Calculated properties

formula, symmetry, system, functional, remark, result
ruthenium, No. 194, "cleavage through a sheet of interstitial H in the (0001) plane, Γ_H = 15.79 nm⁻² (1 per primitive 2D cell), cell charge q = 0, cleaved between atomic planes spaced by 2.13 Å", RPBE on rescaled r²SCAN geometries, not checked against measurements, relaxed W_sep (total for the two surfaces) 2.73 J m⁻²
tantalum nitride, No. 225, "cleavage on the (100) plane, separated between two adjacent mixed Ta–N layers, originally 2.20 Å apart", PBEsol on rescaled r²SCAN geometries, "not checked against measurements; may be of another magnetic state; in r2SCAN the structure is unstable, or nearly so, even before it's strained; may depend on the slab's thickness", "relaxed cleavage energy (sum over both faces, 1×1 cell) 2.67 J m⁻²"
Cu, Fm-3m, "cleavage through a sheet of Ru on Cu sites in the (111) plane, 4.52 Ru per nm² or 1 per 4 primitive cells of the plane, neutral cell, cut between atomic planes 2.06 Å apart", RPBE on rescaled r²SCAN geometries, not checked against measurements, relaxed W_sep (total for the two surfaces) 2.51 J m⁻²
molybdenum disilicide, No. 139, "cleavage on the (100) plane, C11b structure, cleaved between layers 1.60 Å apart, both surfaces terminated by Mo and Si", DFT (r2SCAN), not checked against measurements, "relaxed cleavage energy (sum over both faces, 1×1 cell) 5.65 J m⁻²; unrelaxed work of separation (both surfaces combined) 5.94 J m⁻²; maximum traction under rigid separation 42.8 GPa; crack opening at the maximum of the traction–separation curve 0.6 Å; rigid decohesion energy per bond crossing the cleavage plane 0.77 eV"
cobalt, No. 194, "cleavage through a sheet of Zn on Co sites in the (0001) plane, Zn areal density 4.78 nm⁻², i.e. 1 per 4 in-plane primitive cells, uncharged cell, interlayer spacing 1.98 Å at the cut", DFT (PBEsol), not checked against measurements, relaxed W_sep (total for the two surfaces) 4.45 J m⁻²
tantalum carbide, No. 225, "cleavage on the (111) plane, stepped cleavage, 6.31 × 6.31 Å surface cell, γ = 60°", RPBE on rescaled r²SCAN geometries, not checked against measurements, relaxed work of separation W_sep for the lowest-energy structure found with r2SCAN (both surfaces combined) 5.45 J m⁻²
molybdenum, No. 229, "cleavage through a sheet of interstitial H in the (100) plane, Γ_H = 20.14 nm⁻² (2 per primitive 2D cell), cell charge q = 0, cleaved between atomic planes spaced by 1.58 Å", RPBE on rescaled r²SCAN geometries, not checked against measurements; may be of another magnetic state; may depend on the slab's thickness, relaxed W_sep (total for the two surfaces) 3.19 J m⁻²
aluminum, No. 225, "cleavage through a sheet of Au on Al sites in the (111) plane, Au areal density 3.63 nm⁻², i.e. 1 per 4 in-plane primitive cells, uncharged cell, interlayer spacing 2.30 Å at the cut", RPBE on rescaled r²SCAN geometries, not checked against measurements, relaxed W_sep (total for the two surfaces) 1.363 J m⁻²